We ran r²SCAN on the vanadium oxide V2O5 (I4/mmm, no. 139) and found that its DOS within ~0.2 eV of E_F is 0.271 states/eV per atom.
We ran LAK on the lead calcium iron oxide PbCaFe2O6 (P4/mmm, no. 123) and found that its calculated bandgap energy is 0.00 eV.
We ran GGA-PBE on RuFeTe2Se2 (P2/m, no. 10) (+1.5% isotropic strain within the (100) plane) (remark: doubtful) and found that its maximum first-shell Fe–neighbour separation r_max is 2.544 angstrom and its strain perpendicular to the (100) plane is -1.072 %.
When the Mn-Fe-Pd-Pt compound MnFePdPt (Pmm2, no. 25) is calculated with PET-OMat-S (machine-learned potential) (remark: not the ground state), the lowest ω_opt(Γ) (< 0 if imaginary) is 98.18 cm-1.
We ran vdW-DF on the molybdenum vanadium selenide MoVSe4 (Cmmm, no. 65) and found that its magnetic moment per atom is 0.12 Bohr magnetons per atom.
We ran PBE+U on TbCoO3 (Pnma) (remark: 4f levels left out) and found that its calculated band gap on the k-point mesh, which may exceed the true gap (0 if below 0.1 eV) is 1.41 eV.
When SnSiO4 (I41md) is calculated with rigid-ion Morse (force field) (remark: without LO-TO splitting), the maximum zone-center phonon frequency (no LO-TO splitting) is 994 cm-1.
We ran GGA-PBEsol on the cadmium tin oxide CdSnO3 (R32, no. 155) and found that its K_0 is 153 GPa. As measured, CdSnO3 (phase not stated) has a bulk modulus of 185 GPa.
When the yttrium indium aluminum nitride YInAlN3 (I4mm, no. 107) is calculated with GGA-PBEsol, the a is 3.297 angstrom, the length of lattice vector c is 13.30 angstrom, the crystal density is 6.266 g cm⁻³ and the mean nearest-neighbour distance is 2.091 angstrom.
When ordered W0.25Mo0.75N (P-3m1, no. 164) is calculated with LDA, the DOS within ~0.2 eV of E_F is 0.429 states/eV per atom.
We ran GGA-PBE on CaVPt (Pbcm) and found that its a is 5.898 angstrom, its lattice parameter b is 8.195 angstrom and its length of lattice vector c is 5.172 angstrom.
We ran LDA on Cd3SiTe (Pmmm, no. 47) and found that its E_f is 0.17 eV per atom.
When InAlPAs (R3m, no. 160) is calculated with GFN1-xTB (tight binding) (remark: without LO-TO splitting), the maximum zone-center phonon frequency (no LO-TO splitting) is 384 cm-1.
When GeSi3C3Sn (R3m) is calculated with GGA-PBEsol, the a is 3.335 angstrom, the length of lattice vector c is 34.52 angstrom, the crystal density is 4.668 g cm⁻³, the mean nearest-neighbour distance is 1.981 angstrom, the minimum distance from Sn to its nearest neighbors is 2.101 angstrom and the maximum first-shell Sn–neighbour separation r_max is 2.228 angstrom.
When AlN (Fm-3m) (+1% biaxial strain in the (111) plane) is calculated with GW (G0W0@PBE), the calculated bandgap energy is 5.75 eV. Experiment gives unstrained AlN (phase not stated) a band gap of 6.2 eV (extrapolated to 0 K, Varshni fit).
We ran GGA-PBEsol on the sodium manganese phosphide NaMnP (P4/nmm, no. 129) and found that its magnetic moment per atom is 0.43 Bohr magnetons per atom.